Within PBEsol, a kink along the alternating A/B close-packed steps between (0001) terraces of Co in P6₃/mmc (no reconstruction, from the (1̄ 3 2̄ 18) vicinal surface with 7.7 Å wide terraces and a kink-kink distance of 6.1 Å, average of A- and B-type steps) is found to have a lowering of the kink energy by relaxation of 23 meV and a number of missing neighbours per kink (within 2.92 Å, beyond the straight step's) of 1.